{"formula": "Si–O bond cleavage in SiF3-OSiH3 (a cluster model of SiO2) by OH⁻ in aqueous solution", "case": "3 further explicit waters, etchant at 1 mol/L, associative path", "xc": "DLPNO-CCSD(T)/CBS//B3LYP-D4 plus ωB97M-V/SMD solvation", "remark": "this method missed its lab check", "Gibbs energy of the reactant complex relative to the separated reactants (25 °C) [kJ/mol]": 36.1, "Gibbs energy of the first intermediate relative to the separated reactants (adduct, 25 °C) [kJ/mol]": -70.8, "Gibbs energy of the second transition state relative to the separated reactants (Si-O forms, 25 °C) [kJ/mol]": -42.8, "Gibbs energy of the second intermediate relative to the separated reactants (adduct, 25 °C) [kJ/mol]": -38.2, "Gibbs energy of the third transition state relative to the separated reactants (2 H transfers, 25 °C) [kJ/mol]": 7.3, "Gibbs energy of the third intermediate relative to the separated reactants (adduct, 25 °C) [kJ/mol]": -16.8}
{"formula": "amorphous In-Ga-Zn oxide (In:Ga:Zn = 1:3:6)", "case": "Zn atom (bonded to 4 O and 1 H; to 4 O without the defect; 2.22 Å from the defect) at an O vacancy holding one H (charge -1; as H on metal; the missing O was bonded to 2 Ga and 2 Zn; nearest metals Ga at 1.3 Å, Zn at 1.8 Å, Zn at 2.0 Å, Zn at 3.1 Å and Ga at 3.6 Å)", "xc": "LAK on r2SCAN geometries", "remark": "such values missed their lab check; a learned potential made the glass; metals trap two of the electrons, and in HSE06 such forms are almost never as stable as charge +1; includes a lasting rearrangement of the glass", "quadrupole coupling C_Q of ⁶⁷Zn [MHz]": 22.2}
{"formula": "gaseous GaH2(OSiMe3)⁻", "case": "doublet, anion of: dihydrido(trimethylsiloxo)gallium", "xc": "ωB97X-D3(BJ)", "shortest Ga-H distance (center to ligand) [Å]": 1.619, "longest Ga-H distance (center to ligand) [Å]": 1.629, "Ga-O distance [Å]": 1.902, "H-Ga-H angle [degrees]": 114, "smallest H-Ga-O angle [degrees]": 106, "largest H-Ga-O angle [degrees]": 107}
{"formula": "P4mm BaTiO3(001) ferroelectric capacitor with RuO2-terminated SrRuO3(001) top and bottom electrodes in short circuit", "case": "17 cation planes thick, ending in BaO, at -1% biaxial strain, cubic perovskite SrRuO3 strained to fit the film, abrupt single-domain model, planes counted from the interface that the polarization points away from", "xc": "r2SCAN+rVV10", "remark": "not checked against measurements", "density of states at the Fermi level in cation plane 13 [per eV per cation]": 1e-05, "density of states at the Fermi level in cation plane 14 [per eV per cation]": 0.0014, "density of states at the Fermi level in cation plane 15 [per eV per cation]": 0.00070, "density of states at the Fermi level in cation plane 16 [per eV per cation]": 0.035, "density of states at the Fermi level in cation plane 17 [per eV per cation]": 0.025}
{"formula": "bare W(110)", "case": "reaction Hf(NMe2)4 → Hf(NMe2)3* + NMe2* (Hf(NMe2)4 = tetrakis(dimethylamido)hafnium) at a full inhibitor layer of pyridine (bound by pyridine → C5H4N* + ½ H2; 4.7 per nm²), less one molecule per cell,, 1.48 nm² cell", "xc": "r2SCAN+rVV10", "remark": "the inhibitors move aside, over an unknown barrier", "Bader charge of the reacting W atom at the transition state [e]": 0.37, "Bader charge of the reacting Hf atom at the transition state [e]": 2.35, "Bader charge of the reacting N atom at the transition state [e]": -1.18}
{"formula": "the product complex of the gas-phase ligand exchange MoO2I2 + AlH(CH3)2 → MoH(O)2I + Al(CH3)2I", "case": "singlet", "xc": "PBE0-D3(BJ)//ωB97X-D3(BJ)", "remark": "not checked against measurements", "enthalpy at 298 K relative to the separated reactants [kJ/mol]": -167.1}
{"formula": "β-phase Si3N4(0001) covered by 6.0 OH and 6.0 NH per nm²", "case": "reaction O-H* + Hf(NMe2)4 → O-Hf(NMe2)3* + HNMe2 (Hf(NMe2)4 = tetrakis(dimethylamido)hafnium) at a full inhibitor layer of bis(dimethylamino)dimethylsilane (bound by SiMe2(NMe2)2 + H* → SiC4H12N* + C2H7N; 2.0 per nm²), 1.50 nm² cell, gas at 10 Pa", "xc": "transition-state theory on optB88-vdW//r2SCAN+rVV10", "remark": "not checked against measurements; a higher saddle may lie on the way; from a constrained structure, not a true saddle; the slab has a lower form; with estimated vibrations", "Arrhenius activation energy of the reaction from the adsorbed state (250 °C) [eV]": 2.30, "log10 of the rate constant of the reaction from the adsorbed state in s⁻¹ (250 °C)": -9.8, "log10 of the reaction probability per collision (250 °C)": -22.3}
{"formula": "Mo(NH2)(CO)_ads → Mo(NH2)_ads + CO_ads on Mo2N(001) (β phase, Mo/N surface termination)", "xc": "harmonic transition-state theory on r2SCAN+rVV10//rev-vdW-DF2", "remark": "the same calculation in rev-vdW-DF2 missed its lab check on barriers; a lower minimum than the products' lies just after the saddle", "log10 of the backward rate constant in s⁻¹ (300 °C, per site at unit coverages)": 10.7}
{"formula": "non-crystalline In2O3", "case": "O atom (neighbours In at 2.07 Å (which has 5 O), In at 2.08 Å (6 O), In at 2.10 Å (5 O); 2.94 Å from the defect) at an O vacancy (charge +2; the missing O was bonded to 3 In; nearest metals In at 2.4 Å, In at 2.6 Å, In at 2.8 Å, In at 3.8 Å and In at 3.9 Å)", "xc": "r2SCAN with half a core hole", "remark": "such values missed their lab check; a learned potential made the glass", "shift of the onset of the O K-edge absorption (relative to the same atom without the defect) [eV]": -0.35, "shift of the centroid of the O K-edge absorption (relative to the same atom without the defect) [eV]": -0.11}
{"formula": "TaN", "sg": "P-62m", "case": "F migration by the interstitial mechanism, on the way F takes a site of N and pushes that atom out, at the highest saddle for diffusion in three dimensions, F next to 4 Ta and 4 N, host N displaced off the lattice sites", "xc": "r²SCAN", "shortest F-Ta distance [Å]": 2.01, "shortest F-N distance [Å]": 2.25, "distance of F from the nearest ideal N site (a vacated one) [Å]": 1.10, "length of F's hop [Å]": 2.39}
{"formula": "InGaZnO4", "sg": "P2/m", "case": "vacancy of Ga, Ga and Zn ordered in rows, charge -2, spin 1/2, about Cs symmetry, nucleus: Zn with 4 O at 1.95 to 2.01 Å, 1.97 Å from the atom with the most spin, mean of 2 alike", "xc": "r2SCAN on HSE06 geometries", "remark": "this charge is never the stable one; a lower, rearranged state exists; the state is in doubt; the sign means little, as η is near 1", "quadrupole coupling eQVzz/h of ⁶⁷Zn [MHz]": 10.7}
{"formula": "defective monoclinic HfO2 (P21/c) containing non-charge-compensated O vacancies, 3.12% of O sites", "case": "clamped to the polar phase's (111) plane at -2% biaxial strain, in its own lowest orientation, Hf32O62 cell", "xc": "r2SCAN+rVV10", "remark": "not checked against measurements; the monoclinic phase is strongly distorted", "energy relative to the polar Pca21 film [meV per formula unit]": 15.6}